Calculated properties

- tetragonal Ag3RuO4 (P4122, No. 91): r2SCAN net magnetization 0.00 μB/atom